Simulation summary

When PdCuS2 in Pmna is calculated with DFT-PBEsol, the compression modulus is 100 GPa.